gas-phase ligand exchange Sc(Me-amd)Cp2 + SiH3N(CH3)2 → Sc(N(CH3)2)Cp2 + SiH3N(C(CH3)(NCH3))(CH3), Me-amd: N,N'-dimethylacetamidinate by ωB97M-V//ωB97X-D3(BJ) (remark: not checked against measurements) => H(TS) − ΣH(isolated starting reactants) at 298 K for step 1 of 2 on the singlet path 30.6 kJ mol⁻¹
the gas-phase oxygen transfer CuI + N2O → CuOI + N2 by ωB97M-V//ωB97X-D3(BJ) (remark: this method missed its lab check on activation energies; a far lower saddle may exist) => enthalpy of the transition state at 298 K relative to the separated reactants for step 1 of 2 on the triplet pathway 195.0 kJ mol⁻¹
gas-phase ligand exchange Nb((CH3)3CN)(N(CH3)2)3 + SiH2I2 → Nb((CH3)3CN)(N(CH3)2)2I + SiH2IN(CH3)2 by r2SCAN-D4//ωB97X-D3(BJ) (remark: not checked against measurements) => H(TS) − ΣH(isolated starting reactants) at 298 K for step 2 of 2 on the singlet path -34.8 kJ mol⁻¹
gas-phase H$_{2}$S activation by Rh(CH$_{2}$CHCH$_{2}$)(CO) through oxidative addition to yield RhH(CH$_{2}$CHCH$_{2}$)(SH)(CO) by PW6B95-D3(BJ)//ωB97X-D3(BJ) (remark: the same calculation in ωB97M-V missed its lab check on activation energies; part of the path wasn't followed, so the barrier may be higher) => H(TS) − ΣH(isolated reactants) at 298 K for the singlet path -78.2 kJ mol⁻¹
the gas-phase ligand exchange MoO2(acac)2 + SiH3N(CH3)2 → MoO2(N(CH3)2)(acac) + SiH3OC(CH3)(CHC(CH3)(O)), acac: acetylacetonate by PW6B95-D3(BJ)//ωB97X-D3(BJ) (remark: not checked against measurements) => H(TS) − ΣH(isolated starting reactants) at 298 K for step 2 of 2 on the singlet path 16.6 kJ mol⁻¹
gas-phase ligand metathesis Ti(N(CH$_{3}$)$_{2}$)4 + SiH$_{2}$Cl$_{2}$ → TiH(N(CH$_{3}$)$_{2}$)3 + SiHCl$_{2}$N(CH$_{3}$)$_{2}$ by r2SCAN-D4//ωB97X-D3(BJ) (remark: not checked against measurements) => H(TS) − ΣH(isolated starting reactants) at 298 K for step 2 of 2 on the singlet path 31.4 kJ mol⁻¹
the gas-phase ligand exchange TiBr4 + Ga(CH3)3 → Ti(CH3)Br3 + Ga(CH3)2Br by PW6B95-D3(BJ)//ωB97X-D3(BJ) (remark: not checked against measurements) => H(TS) − ΣH(isolated starting reactants) at 298 K for step 1 of 2 on the singlet path -11.1 kJ mol⁻¹
the gas-phase ligand exchange PtF6 + BCl3 → PtClF5 + BCl2F by PBE0-D3(BJ)//ωB97X-D3(BJ) (remark: not checked against measurements; strong spin-orbit coupling is left out) => enthalpy of the transition state at 298 K relative to the separated reactants for step 2 of 2 on the triplet pathway -31.1 kJ mol⁻¹
gas-phase protolysis Ti(N(CH3)2)3Cp + HCOOH → Ti(N(CH3)2)2(HCOO)Cp + HN(CH3)2 by PW6B95-D3(BJ)//ωB97X-D3(BJ) (remark: the same calculation in ωB97M-V missed its lab check on activation energies; a lower saddle may exist) => H(TS) − ΣH(isolated starting reactants) at 298 K for step 2 of 2 on the singlet path -54.8 kJ mol⁻¹
ligand-exchange pathway from BBr$_{3}$ + Al(CH$_{3}$)$_{2}$Cl to BBr$_{2}$Cl + Al(CH$_{3}$)$_{2}$Br in the gas phase by CCSD(T)//ωB97X-D3(BJ) (remark: not checked against measurements; its basis overbinds saddles with such heavy atoms, so the barrier is probably too low) => H(TS) − ΣH(isolated starting reactants) at 298 K for step 1 of 2 on the singlet path -19.0 kJ mol⁻¹
gas-phase protolysis Ti(NH2)CpCl2 + NH3 → Ti(NH2)2CpCl + HCl by ωB97M-V//ωB97X-D3(BJ) (remark: this method missed its lab check on activation energies) => H(TS) − ΣH(isolated starting reactants) at 298 K for step 2 of 2 on the singlet path 62.0 kJ mol⁻¹
the gas-phase ligand exchange BBr3 + TiCl4 → BBr2Cl + TiBrCl3 by PBE0-D3(BJ)//ωB97X-D3(BJ) (remark: not checked against measurements) => H(TS) − ΣH(isolated starting reactants) at 298 K for step 1 of 2 on the singlet path 28.5 kJ mol⁻¹
ligand-exchange pathway from Mo(CH$_{3}$)Cl$_{4}$ + Al(CH$_{3}$)$_{3}$ to Mo(CH$_{3}$)$_{2}$Cl$_{3}$ + Al(CH$_{3}$)$_{2}$Cl in the gas phase by PBE0-D3(BJ)//ωB97X-D3(BJ) (remark: not checked against measurements) => transition-state enthalpy at 298 K relative to the separated reactants, doublet path, step 2 of 2 -70.6 kJ mol⁻¹
gas-phase oxidative addition Rh(EtCp) + CH4 → RhH(EtCp)(CH3) by r2SCAN-D4//ωB97X-D3(BJ) (remark: the same calculation in ωB97M-V missed its lab check on activation energies) => H(TS) − ΣH(isolated starting reactants) at 298 K for step 2 of 2 on the singlet path -26.0 kJ mol⁻¹
gas-phase insertion MoHCp(CO)3 + SiF2 → Mo(SiHF2)Cp(CO)3 by r2SCAN-D4//ωB97X-D3(BJ) (remark: the same calculation in ωB97M-V missed its lab check on activation energies; part of the path wasn't followed, so the barrier may be higher) => H(TS) − ΣH(isolated reactants) at 298 K for the singlet path 69.2 kJ mol⁻¹
gas-phase conversion of W(OH)3Br2 to W(OH)4Br via protonolysis by H2O with release of HBr by PBE0-D3(BJ)//ωB97X-D3(BJ) (remark: the same calculation in ωB97M-V missed its lab check on activation energies; strong spin-orbit coupling is left out) => transition-state enthalpy at 298 K relative to the separated reactants, doublet path, step 2 of 2 -13.8 kJ mol⁻¹
gas-phase ligand exchange MoO2(acac)2 + BH3 → MoH(O)2(acac) + BH2OC(CH3)(CHC(CH3)(O)), acac: acetylacetonate by PBE0-D3(BJ)//ωB97X-D3(BJ) (remark: not checked against measurements) => H(TS) − ΣH(isolated starting reactants) at 298 K for step 2 of 2 on the singlet path -9.8 kJ mol⁻¹
ligand-exchange pathway from Ru(CH$_{3}$)$_{2}$Cl$_{2}$ + Al(CH$_{3}$)$_{3}$ to Ru(CH$_{3}$)$_{3}$Cl + Al(CH$_{3}$)$_{2}$Cl in the gas phase by r2SCAN-D4//ωB97X-D3(BJ) (remark: not checked against measurements) => enthalpy of the transition state at 298 K relative to the separated reactants for step 2 of 2 on the triplet pathway -92.2 kJ mol⁻¹
gas-phase silylation Ir(Me-amd)(CO)2 + Si2H6 → Ir(SiH3)(CO)2 + SiH3N(C(CH3)(NCH3))(CH3), Me-amd: N,N'-dimethylacetamidinate by PBE0-D3(BJ)//ωB97X-D3(BJ) (remark: not checked against measurements) => H(TS) − ΣH(isolated starting reactants) at 298 K for step 1 of 2 on the singlet path 32.6 kJ mol⁻¹
the gas-phase reaction Hf(CH3)2Cp2 + SiCl(OSiH3)3 → Hf(CH3)2CpCl + Si(OSiH3)3(cyclo[CHCHCHCHCH]), second reactant: a molecular model of a chloride; surface modeled: silica by r2SCAN-D4//ωB97X-D3(BJ) (remark: not checked against measurements) => H(TS) − ΣH(isolated starting reactants) at 298 K for step 1 of 2 on the singlet path 145.6 kJ mol⁻¹
gas-phase protolysis MoCp2Cl2 + N2H4 → Mo(NH2NH)CpCl2 + CpH by ωB97M-V//ωB97X-D3(BJ) (remark: this method missed its lab check on activation energies; a far lower saddle may exist) => enthalpy of the transition state at 298 K relative to the separated reactants for step 1 of 2 on the triplet pathway 92.4 kJ mol⁻¹
gas-phase protolysis MoCp2Cl2 + HI → MoCpCl2I + CpH by PBE0-D3(BJ)//ωB97X-D3(BJ) (remark: the same calculation in ωB97M-V missed its lab check on activation energies) => enthalpy of the transition state at 298 K relative to the separated reactants for step 2 of 2 on the triplet pathway 124.9 kJ mol⁻¹
ligand-exchange pathway from MoO$_{2}$Br$_{2}$ + In(CH$_{3}$)$_{3}$ to MoO$_{2}$(CH$_{3}$)Br + In(CH$_{3}$)$_{2}$Br in the gas phase by r2SCAN-D4//ωB97X-D3(BJ) (remark: not checked against measurements; DFT didn't confirm the whole path; part of the path wasn't followed, so the barrier may be higher) => H(TS) − ΣH(isolated reactants) at 298 K for the singlet path -12.8 kJ mol⁻¹
the gas-phase ligand exchange ZrCl4 + BBr3 → ZrBrCl3 + BBr2Cl by PBE0-D3(BJ)//ωB97X-D3(BJ) (remark: not checked against measurements) => H(TS) − ΣH(isolated starting reactants) at 298 K for step 1 of 2 on the singlet path 5.8 kJ mol⁻¹
gas-phase protolysis Ti(N(CH3)2)2Cl2 + N2H4 → Ti(N(CH3)2)2(NH2NH)Cl + HCl by ωB97M-V//ωB97X-D3(BJ) (remark: this method missed its lab check on activation energies; DFT didn't confirm the whole path) => H(TS) − ΣH(isolated starting reactants) at 298 K for step 1 of 2 on the singlet path 7.5 kJ mol⁻¹
the gas-phase protolysis PtF6 + CH3OH → Pt(CH3O)F5 + HF by PBE0-D3(BJ)//ωB97X-D3(BJ) (remark: the same calculation in ωB97M-V missed its lab check on activation energies; strong spin-orbit coupling is left out) => enthalpy of the transition state at 298 K relative to the separated reactants for step 1 of 2 on the triplet pathway -41.1 kJ mol⁻¹
ligand-exchange pathway from ZrF$_{4}$ + BCl$_{3}$ to ZrClF$_{3}$ + BCl$_{2}$F in the gas phase by r2SCAN-D4//ωB97X-D3(BJ) (remark: not checked against measurements) => H(TS) − ΣH(isolated starting reactants) at 298 K for step 2 of 2 on the singlet path -41.7 kJ mol⁻¹
gas-phase ligand exchange Rh(EtCp)(CO)2 + AlCl3 → RhCl(CO)2 + Al(EtCp)Cl2 by PBE0-D3(BJ)//ωB97X-D3(BJ) (remark: not checked against measurements) => H(TS) − ΣH(isolated starting reactants) at 298 K for step 1 of 2 on the singlet path 9.3 kJ mol⁻¹
ligand-exchange pathway from Co(CH$_{2}$CHCH$_{2}$)(CO)$_{3}$ + SiCl$_{4}$ to CoCl(CO)$_{3}$ + SiCl$_{3}$CH$_{2}$CHCH$_{2}$ in the gas phase by ωB97M-V//ωB97X-D3(BJ) (remark: not checked against measurements) => enthalpy of the transition state at 298 K relative to the separated reactants for step 1 of 2 on the triplet pathway 129.7 kJ mol⁻¹
gas-phase addition MoO2(acac)2 + BH3 → MoH(O)(BH2O)(acac)2, acac: acetylacetonate by PW6B95-D3(BJ)//ωB97X-D3(BJ) (remark: not checked against measurements) => H(TS) − ΣH(isolated starting reactants) at 298 K for step 2 of 2 on the singlet path -45.4 kJ mol⁻¹
gas-phase silylation Rh(hfac)(CO)2 + SiHCl3 → Rh(SiCl3)(CO)2 + Hhfac, Hhfac: hexafluoroacetylacetone (enol), hfac: hexafluoroacetylacetonate by PBE0-D3(BJ)//ωB97X-D3(BJ) (remark: not checked against measurements) => H(TS) − ΣH(isolated starting reactants) at 298 K for step 1 of 2 on the singlet path 54.2 kJ mol⁻¹
ligand-exchange pathway from ReF$_{6}$ + AlI$_{3}$ to ReF$_{5}$I + AlFI$_{2}$ in the gas phase by r2SCAN-D4//ωB97X-D3(BJ) (remark: not checked against measurements; strong spin-orbit coupling is left out) => transition-state enthalpy at 298 K relative to the separated reactants, doublet path, step 2 of 2 -25.8 kJ mol⁻¹